crystal & symmetry & method & result & experiment \\
\hline
orthorhombic CuGa$_{2}$O$_{4}$H & Pmn2$_{1}$, no. 31 & r2SCAN+D4 & density 5.73 g/cm³; energy above competing phases 19 meV/atom & - \\
rhombohedral LuLaO$_{2}$ & R-3m, no. 166 & r2SCAN & density 9.54 g/cm³; energy above competing phases 65 meV/atom; cohesive energy 6.61 eV/atom; states at Fermi level 0.16 per eV per atom & - \\
rhombohedral PdCd$_{16}$Te$_{16}$ & R3m, no. 160 & r2SCAN & density 5.77 g/cm³; cohesive energy 2.27 eV/atom & - \\
triclinic Al$_{8}$Cd$_{8}$MgNa$_{6}$P$_{16}$ & P1, no. 1 & r2SCAN & density 3.55 g/cm³; energy above competing phases 31 meV/atom; cohesive energy 3.09 eV/atom & - \\
cubic Co$_{31}$Mn$_{32}$ & Im-3m, no. 229 & r2SCAN & density 8.16 g/cm³; energy above competing phases 112 meV/atom; cohesive energy 4.04 eV/atom; states at Fermi level 0.86 per eV per atom & - \\
InSi23 & Pm-3n & r2SCAN & density 2.37 g/cm³; energy above competing phases 118 meV/atom; cohesive energy 4.46 eV/atom; states at Fermi level 0.19 per eV per atom & - \\
trigonal PbNi$_{3}$Co$_{15}$ & P-3, no. 147 & r2SCAN & density 9.14 g/cm³; energy above competing phases 69 meV/atom; cohesive energy 4.56 eV/atom; states at Fermi level 0.82 per eV per atom & - \\
CsMgBeAl7V2O18 & R3m & r2SCAN & density 3.56 g/cm³; cohesive energy 6.09 eV/atom & - \\
rhombohedral Ba$_{3}$K$_{2}$O$_{4}$ & R-3m, no. 166 & r2SCAN & density 4.78 g/cm³; energy above competing phases 29 meV/atom; cohesive energy 4.33 eV/atom & - \\
hexagonal WScC$_{2}$ & P6$_{3}$/mmc, no. 194 & r2SCAN & density 9.48 g/cm³; energy above competing phases 19 meV/atom; cohesive energy 7.26 eV/atom; states at Fermi level 0.74 per eV per atom & - \\
rhombohedral BiRb$_{3}$Se$_{3}$ & R3m, no. 160 & r2SCAN+rVV10 & density 4.58 g/cm³; energy above competing phases 75 meV/atom; cohesive energy 2.92 eV/atom & - \\
orthorhombic AgLa$_{6}$Sb$_{5}$ & Cmcm, no. 63 & r2SCAN & density 6.20 g/cm³; energy above competing phases 27 meV/atom; cohesive energy 4.56 eV/atom; states at Fermi level 0.33 per eV per atom & - \\
CuAl3 & P4/mmm & r2SCAN & density 4.11 g/cm³; energy above competing phases 64 meV/atom; cohesive energy 3.76 eV/atom; states at Fermi level 0.29 per eV per atom & - \\
rhombohedral Ti$_{5}$ON$_{3}$ & R3m, no. 160 & r2SCAN & density 5.26 g/cm³; energy above competing phases 59 meV/atom; cohesive energy 6.45 eV/atom; states at Fermi level 0.44 per eV per atom & - \\
BaTiN2 & Cmce & r2SCAN & density 4.97 g/cm³; energy above competing phases 21 meV/atom; cohesive energy 5.58 eV/atom & - \\
orthorhombic lithium disilicate & Ccc2, no. 37 & r2SCAN & density 2.46 g/cm³; energy above competing phases -2 meV/atom; cohesive energy 5.80 eV/atom & density = 2.454 g/cm³ (orthorhombic) \\